Computed values

With r2SCAN+rVV10, we obtain for As2K2S6Sn [P-3] a u_rms,∥c(K, 298 K) of 0.134 angstrom, a root-mean-square displacement of potassium perpendicular to the c axis at 298 K of 0.184 angstrom, a u_rms,∥c(Sn, 298 K) of 0.126 angstrom, a root-mean-square displacement of tin perpendicular to the c axis at 298 K of 0.094 angstrom, a u_rms,∥c(As, 298 K) of 0.117 angstrom and a root-mean-square displacement of arsenic perpendicular to the c axis at 298 K of 0.117 angstrom.
Calculations on BaO14P4Sc2 [P-1] with r²SCAN yield a u_rms(P) along a at 298 K of 0.080 angstrom, an rms vibrational amplitude of P in the b direction at 298 K of 0.076 angstrom, a u_rms,∥c(P, 298 K) of 0.075 angstrom, a u_rms(O) along a at 298 K of 0.102 angstrom, an rms vibrational amplitude of O in the b direction at 298 K of 0.100 angstrom and a u_rms,∥c(O, 298 K) of 0.097 angstrom.
With r²SCAN, we obtain for orthorhombic BaNi2P4 a u_rms(P) along a at 298 K of 0.077 angstrom, an rms vibrational amplitude of P in the b direction at 298 K of 0.076 angstrom and a u_rms,∥c(P, 298 K) of 0.070 angstrom.
Calculations on Ca2CuF8Sr [P-1] with r²SCAN yield a u_rms(Sr) along a at 298 K of 0.086 angstrom, an rms vibrational amplitude of Sr in the b direction at 298 K of 0.088 angstrom, a u_rms,∥c(Sr, 298 K) of 0.092 angstrom, a u_rms(Ca) along a at 298 K of 0.091 angstrom, an rms vibrational amplitude of Ca in the b direction at 298 K of 0.096 angstrom and a u_rms,∥c(Ca, 298 K) of 0.090 angstrom.
With r²SCAN, we obtain for B4O7Sr [Pmn21] a u_rms(Sr) along a at 298 K of 0.077 angstrom, an rms vibrational amplitude of Sr in the b direction at 298 K of 0.080 angstrom, a u_rms,∥c(Sr, 298 K) of 0.073 angstrom, a u_rms(B) along a at 298 K of 0.058 angstrom, an rms vibrational amplitude of B in the b direction at 298 K of 0.058 angstrom and a u_rms,∥c(B, 298 K) of 0.058 angstrom.
Calculations on Ba2CoO7Si2 [P-421m] with r2SCAN+U yield a u_rms,∥c(Ba, 298 K) of 0.086 angstrom, a root-mean-square displacement of barium perpendicular to the c axis at 298 K of 0.088 angstrom, a u_rms,∥c(Co, 298 K) of 0.091 angstrom, a root-mean-square displacement of cobalt perpendicular to the c axis at 298 K of 0.077 angstrom, a u_rms,∥c(Si, 298 K) of 0.071 angstrom and a root-mean-square displacement of silicon perpendicular to the c axis at 298 K of 0.074 angstrom.
With r2SCAN+U, we obtain for Fe2O4Ti [C2/c] a u_rms(Fe) along a at 298 K of 0.092 angstrom, an rms vibrational amplitude of Fe in the b direction at 298 K of 0.079 angstrom, a u_rms,∥c(Fe, 298 K) of 0.095 angstrom, a u_rms(Ti) along a at 298 K of 0.086 angstrom, an rms vibrational amplitude of Ti in the b direction at 298 K of 0.075 angstrom and a u_rms,∥c(Ti, 298 K) of 0.075 angstrom.
With r2SCAN+rVV10, we obtain for GeI2La2 [R-3m] a u_rms,∥c(La, 298 K) of 0.100 angstrom, a root-mean-square displacement of lanthanum perpendicular to the c axis at 298 K of 0.090 angstrom, a u_rms,∥c(Ge, 298 K) of 0.099 angstrom, a root-mean-square displacement of germanium perpendicular to the c axis at 298 K of 0.093 angstrom, a u_rms,∥c(I, 298 K) of 0.111 angstrom and a root-mean-square displacement of iodine perpendicular to the c axis at 298 K of 0.123 angstrom.
Calculations on Li2O15P2U3 [I41/amd] with r²SCAN yield a u_rms,∥c(Li, 298 K) of 0.134 angstrom, a root-mean-square displacement of lithium perpendicular to the c axis at 298 K of 0.156 angstrom, a u_rms,∥c(U, 298 K) of 0.079 angstrom, a root-mean-square displacement of uranium perpendicular to the c axis at 298 K of 0.082 angstrom, a u_rms,∥c(P, 298 K) of 0.079 angstrom and a root-mean-square displacement of phosphorus perpendicular to the c axis at 298 K of 0.082 angstrom.
Calculations on O8P2PdSr [C2/c] with r²SCAN yield a u_rms(P) along a at 298 K of 0.077 angstrom, an rms vibrational amplitude of P in the b direction at 298 K of 0.064 angstrom, a u_rms,∥c(P, 298 K) of 0.072 angstrom, a u_rms(O) along a at 298 K of 0.091 angstrom, an rms vibrational amplitude of O in the b direction at 298 K of 0.094 angstrom and a u_rms,∥c(O, 298 K) of 0.095 angstrom.
With r2SCAN+rVV10, we obtain for HfMnSe5Sr2 [Cmc21] a u_rms(Sr) along a at 298 K of 0.097 angstrom, an rms vibrational amplitude of Sr in the b direction at 298 K of 0.122 angstrom, a u_rms,∥c(Sr, 298 K) of 0.141 angstrom, a u_rms(Mn) along a at 298 K of 0.119 angstrom, an rms vibrational amplitude of Mn in the b direction at 298 K of 0.138 angstrom and a u_rms,∥c(Mn, 298 K) of 0.120 angstrom.
Calculations on K6MnTe4 [P63mc] with r2SCAN+rVV10 yield a u_rms,∥c(K, 298 K) of 0.194 angstrom, a root-mean-square displacement of potassium perpendicular to the c axis at 298 K of 0.169 angstrom, a u_rms,∥c(Mn, 298 K) of 0.152 angstrom, a root-mean-square displacement of manganese perpendicular to the c axis at 298 K of 0.130 angstrom, a u_rms,∥c(Te, 298 K) of 0.163 angstrom and a root-mean-square displacement of tellurium perpendicular to the c axis at 298 K of 0.141 angstrom.
With r2SCAN+rVV10, we obtain for C4H10N2O10Zn [C2/c] a u_rms(Zn) along a at 298 K of 0.138 angstrom, an rms vibrational amplitude of Zn in the b direction at 298 K of 0.135 angstrom, a u_rms,∥c(Zn, 298 K) of 0.131 angstrom, a u_rms(C) along a at 298 K of 0.137 angstrom, an rms vibrational amplitude of C in the b direction at 298 K of 0.153 angstrom and a u_rms,∥c(C, 298 K) of 0.137 angstrom.
Calculations on olivine AsFeLiO4 with r2SCAN+U yield a u_rms(As) along a at 298 K of 0.072 angstrom, an rms vibrational amplitude of As in the b direction at 298 K of 0.074 angstrom, a u_rms,∥c(As, 298 K) of 0.066 angstrom, a u_rms(O) along a at 298 K of 0.100 angstrom, an rms vibrational amplitude of O in the b direction at 298 K of 0.098 angstrom and a u_rms,∥c(O, 298 K) of 0.085 angstrom.
Calculations on As2BaO6 [C2/c] with r²SCAN yield a u_rms(Ba) along a at 298 K of 0.094 angstrom, an rms vibrational amplitude of Ba in the b direction at 298 K of 0.086 angstrom, a u_rms,∥c(Ba, 298 K) of 0.095 angstrom, a u_rms(As) along a at 298 K of 0.077 angstrom, an rms vibrational amplitude of As in the b direction at 298 K of 0.071 angstrom and a u_rms,∥c(As, 298 K) of 0.072 angstrom.
With r2SCAN+U, we obtain for Ca2MoO6Zr [P21/c] a u_rms(Ca) along a at 298 K of 0.082 angstrom, an rms vibrational amplitude of Ca in the b direction at 298 K of 0.078 angstrom, a u_rms,∥c(Ca, 298 K) of 0.089 angstrom, a u_rms(Zr) along a at 298 K of 0.060 angstrom, an rms vibrational amplitude of Zr in the b direction at 298 K of 0.056 angstrom and a u_rms,∥c(Zr, 298 K) of 0.060 angstrom.
Calculations on Ba2YInS5 [Cmc21] with r2SCAN+rVV10 yield a u_rms(Ba) along a at 298 K of 0.092 angstrom, an rms vibrational amplitude of Ba in the b direction at 298 K of 0.105 angstrom, a u_rms,∥c(Ba, 298 K) of 0.107 angstrom, a u_rms(Y) along a at 298 K of 0.085 angstrom, an rms vibrational amplitude of Y in the b direction at 298 K of 0.097 angstrom and a u_rms,∥c(Y, 298 K) of 0.095 angstrom.
With r²SCAN, we obtain for ErScS3 [Pnma] a u_rms(Er) along a at 298 K of 0.079 angstrom, an rms vibrational amplitude of Er in the b direction at 298 K of 0.125 angstrom, a u_rms,∥c(Er, 298 K) of 0.096 angstrom, a u_rms(Sc) along a at 298 K of 0.081 angstrom, an rms vibrational amplitude of Sc in the b direction at 298 K of 0.088 angstrom and a u_rms,∥c(Sc, 298 K) of 0.091 angstrom.
With r2SCAN+U, we obtain for FeMg2O4 [Cmmm] a u_rms(O) along a at 298 K of 0.068 angstrom, an rms vibrational amplitude of O in the b direction at 298 K of 0.064 angstrom and a u_rms,∥c(O, 298 K) of 0.064 angstrom.
With r²SCAN, we obtain for AuLi3S2 [Ibam] a u_rms(Li) along a at 298 K of 0.145 angstrom, an rms vibrational amplitude of Li in the b direction at 298 K of 0.142 angstrom, a u_rms,∥c(Li, 298 K) of 0.134 angstrom, a u_rms(Au) along a at 298 K of 0.113 angstrom, an rms vibrational amplitude of Au in the b direction at 298 K of 0.112 angstrom and a u_rms,∥c(Au, 298 K) of 0.124 angstrom.
Calculations on H4LiN2Rb [Pnma] with r2SCAN+rVV10 yield a u_rms(Rb) along a at 298 K of 0.140 angstrom, an rms vibrational amplitude of Rb in the b direction at 298 K of 0.132 angstrom, a u_rms,∥c(Rb, 298 K) of 0.160 angstrom, a u_rms(Li) along a at 298 K of 0.138 angstrom, an rms vibrational amplitude of Li in the b direction at 298 K of 0.129 angstrom and a u_rms,∥c(Li, 298 K) of 0.129 angstrom.
Calculations on CuInSTe [Cc] with r2SCAN+rVV10 yield a u_rms(Cu) along a at 298 K of 0.136 angstrom, an rms vibrational amplitude of Cu in the b direction at 298 K of 0.134 angstrom, a u_rms,∥c(Cu, 298 K) of 0.127 angstrom, a u_rms(In) along a at 298 K of 0.116 angstrom, an rms vibrational amplitude of In in the b direction at 298 K of 0.113 angstrom and a u_rms,∥c(In, 298 K) of 0.115 angstrom.
Calculations on O12PtY6 [R-3] with r²SCAN yield a u_rms,∥c(Y, 298 K) of 0.067 angstrom, a root-mean-square displacement of yttrium perpendicular to the c axis at 298 K of 0.068 angstrom, a u_rms,∥c(Pt, 298 K) of 0.053 angstrom, a root-mean-square displacement of platinum perpendicular to the c axis at 298 K of 0.055 angstrom, a u_rms,∥c(O, 298 K) of 0.078 angstrom and a root-mean-square displacement of oxygen perpendicular to the c axis at 298 K of 0.083 angstrom.
Calculations on BaCu9Si4 [I4/mcm] with r²SCAN yield a u_rms,∥c(Ba, 298 K) of 0.071 angstrom, a root-mean-square displacement of barium perpendicular to the c axis at 298 K of 0.069 angstrom, a u_rms,∥c(Cu, 298 K) of 0.080 angstrom, a root-mean-square displacement of copper perpendicular to the c axis at 298 K of 0.082 angstrom, a u_rms,∥c(Si, 298 K) of 0.074 angstrom and a root-mean-square displacement of silicon perpendicular to the c axis at 298 K of 0.076 angstrom.
Calculations on Ag3F14Hf2 [P-1] with r²SCAN yield a u_rms(F) along a at 298 K of 0.180 angstrom, an rms vibrational amplitude of F in the b direction at 298 K of 0.165 angstrom and a u_rms,∥c(F, 298 K) of 0.156 angstrom.
With r2SCAN+U, we obtain for CrO8Sr4Ta [Cmmm] a u_rms(Sr) along a at 298 K of 0.087 angstrom, an rms vibrational amplitude of Sr in the b direction at 298 K of 0.067 angstrom, a u_rms,∥c(Sr, 298 K) of 0.087 angstrom, a u_rms(Cr) along a at 298 K of 0.051 angstrom, an rms vibrational amplitude of Cr in the b direction at 298 K of 0.063 angstrom and a u_rms,∥c(Cr, 298 K) of 0.051 angstrom.
Calculations on Ag2S [P21212] with r2SCAN+rVV10 yield a u_rms(Ag) along a at 298 K of 0.138 angstrom, an rms vibrational amplitude of Ag in the b direction at 298 K of 0.128 angstrom, a u_rms,∥c(Ag, 298 K) of 0.178 angstrom, a u_rms(S) along a at 298 K of 0.135 angstrom, an rms vibrational amplitude of S in the b direction at 298 K of 0.126 angstrom and a u_rms,∥c(S, 298 K) of 0.116 angstrom.
With r2SCAN+U, we obtain for FeIn2O6Sc [R3] a u_rms,∥c(Fe, 298 K) of 0.068 angstrom, a root-mean-square displacement of iron perpendicular to the c axis at 298 K of 0.063 angstrom, a u_rms,∥c(Sc, 298 K) of 0.067 angstrom, a root-mean-square displacement of scandium perpendicular to the c axis at 298 K of 0.064 angstrom, a u_rms,∥c(In, 298 K) of 0.068 angstrom and a root-mean-square displacement of indium perpendicular to the c axis at 298 K of 0.062 angstrom.
With r2SCAN+rVV10, we obtain for BiPSr2Zn [P21/m] a u_rms(Sr) along a at 298 K of 0.132 angstrom, an rms vibrational amplitude of Sr in the b direction at 298 K of 0.105 angstrom, a u_rms,∥c(Sr, 298 K) of 0.110 angstrom, a u_rms(Zn) along a at 298 K of 0.111 angstrom, an rms vibrational amplitude of Zn in the b direction at 298 K of 0.118 angstrom and a u_rms,∥c(Zn, 298 K) of 0.135 angstrom.
With r²SCAN, we obtain for MnV2Se2S2 [C2/m] a u_rms(Se) along a at 298 K of 0.076 angstrom, an rms vibrational amplitude of Se in the b direction at 298 K of 0.082 angstrom, a u_rms,∥c(Se, 298 K) of 0.077 angstrom, a u_rms(S) along a at 298 K of 0.082 angstrom, an rms vibrational amplitude of S in the b direction at 298 K of 0.079 angstrom and a u_rms,∥c(S, 298 K) of 0.077 angstrom.
Calculations on Ba2Bi2O5 [P21/c] with r²SCAN yield a u_rms(Ba) along a at 298 K of 0.109 angstrom, an rms vibrational amplitude of Ba in the b direction at 298 K of 0.090 angstrom, a u_rms,∥c(Ba, 298 K) of 0.119 angstrom, a u_rms(Bi) along a at 298 K of 0.088 angstrom, an rms vibrational amplitude of Bi in the b direction at 298 K of 0.091 angstrom and a u_rms,∥c(Bi, 298 K) of 0.094 angstrom.
Calculations on CaF7Nb [P21/m] with r²SCAN yield a u_rms(F) along a at 298 K of 0.120 angstrom, an rms vibrational amplitude of F in the b direction at 298 K of 0.133 angstrom and a u_rms,∥c(F, 298 K) of 0.121 angstrom.